According to r2SCAN, rhombohedral Ba9Sn5Br16 (space group No. 166) has a volume of 37.1 Å³ per atom.

At the r2SCAN level, rhombohedral Fe3O2(O2)3 (space group No. 166) shows a chroma C* of 5, a color coordinate L* of 61, a CIELAB a* of 3, a b* of 4, a lowest plasma energy E_p over electric-field directions of 1.30 eV and an intermediate principal plasma energy normalized to the largest of 0.97.

At the r2SCAN level, orthorhombic CePd6O8 (space group No. 71) shows a volume of 12.8 Å³ per atom.

At the an optimally tuned hybrid (PBE-based) level, orthorhombic BeI2 (space group No. 72) shows a tuned SR EXX fraction of 45.3 % and a spread Ω of the Wannier function used in the optimal tuning of 2.31 Å².

At the r2SCAN+rVV10 level, rhombohedral Ac2PbSe (space group No. 166) shows a crystal density of 8.47 g cm⁻³, an E_compound − E_competing phases of 34 meV/atom, a cohesive energy of 4.83 eV atom⁻¹ and a density of states at the Fermi energy of 0.22 per eV per atom.

At the HSE06 level, TiP2O7 (space group Pc) shows a computed direct band gap of 5.38 eV.

At the Boltzmann equation in the hybrid HSE06 level, orthorhombic CrF2 (space group No. 61) (temperature: 300) (remark: without scattering by spins) shows an average lattice thermal conductivity at 300 K from the Boltzmann transport equation (HSE06) of 5.56 W/(m K), a HSE06 lattice thermal conductivity along the least conductive direction at 300 K of 1.53 W/(m K) and a HSE06 anisotropy ratio (max/min) of the lattice thermal conductivity at 300 K of 5.8.

At the r2SCAN level, hexagonal NbBe2C2 (space group No. 194) shows a net spin moment of 0.00 μB/atom.

According to Slack's formula on r2SCAN's elastic constants, tetragonal Mg2Be4CO4 (space group No. 139) has a phonon thermal conductivity at T = 300 K (Slack model) of 45.7 W/(m K).

According to r2SCAN, with independent particles, orthorhombic CoO2 (space group No. 58) has an optical constant k of the film at 365 nm of 1.63 and a film refractive index at 365 nm of 2.80.

At the r2SCAN level, triclinic Tl2MgNiGaAl9F36 (space group No. 2) shows an enthalpy of formation of -3.55 eV atom⁻¹.

According to r2SCAN, CoTi4I3 (space group Amm2) has an ω_p,min over all directions of 0.03 eV, a largest plasma energy ħω_p along any direction of 1.49 eV, an unscreened plasma frequency along a of 1.49 eV, a plasma frequency along the b axis of 1.27 eV, an ω_p (E ∥ c) of 0.03 eV and a square root of the Fermi-surface average of v_F² of 1.92 10⁵ m/s.

At the Meep, on r2SCAN with the gap of HSE06 level, Ti2TaFe2NiAs3 (space group I-4m2) shows a wire-grid extinction ratio (ER) at λ = 365 nm of 51.1 dB and a wire-grid transmittance T at λ = 365 nm of 58 %.

According to r2SCAN, tetragonal Ra2BiO4 (space group No. 139) has a net spin moment of 0.00 μB/atom.

At the harmonic phonons in HSE06 (as a correction to r2SCAN's, with PBEsol+U's Born charges) level, monoclinic Sr3IrO6 (space group No. 14) shows a HSE06 rms displacement of Sr along one axis at 298 K of 0.094 Å and a Sr phonon band center from HSE06 of 135 cm^-1.

According to revTPSS, cubic Co20Os2ZnB6 (space group No. 225) (remark: the magnetic order is undecided) has a largest local moment of 1.31 Bohr magnetons, a magnetization of 0.76 T and a magnitude of the spin polarization at the Fermi level of 5 %.